Simulation summary

We ran r2SCAN on LaZrNO₂ in Pmma and found that its d_max from La to its first coordination shell is 2.412 Å.